[DFT-r2SCAN] Ir2RuW in Cmcm, no. 63: atomic volume = 14.3 Å3/atom
[PET-OMat-S (machine-learned potential)] Co3FeN2Ni2Zn2 in Fmmm, no. 69: atomic volume = 10.6 Å3/atom
[HSE06+D3(BJ)] AsSYZn in R-3m, no. 166: atomic volume = 20.9 Å3/atom
[DFT-PBEsol] GeSiSn in P-1, no. 2: atomic volume = 25.3 Å3/atom